First-principles data

At the r2SCAN+rVV10 level, a free-standing (011) film of 8 cation layers cut from monoclinic (P21/c) Hf0.5Zr0.5O2 (Hf and Zr in alternate planes, with 3 HCl taken up on each face per 38 Å² cell) (remark: not checked against measurements; some molecules are loosely bound and turn easily; sensitive to the arrangement of H) shows a mean bond length of OH bound to 3 cations (at the face with the lower vacuum level) of 2.24 Å, a mean Bader charge of OH bound to 3 cations (at the face with the lower vacuum level) of -0.70 e, a mean bond length of H2O bound to 1 cation (at the face with the lower vacuum level) of 2.27 Å and a mean Bader charge of H2O bound to 1 cation (at the face with the lower vacuum level) of 0.03 e.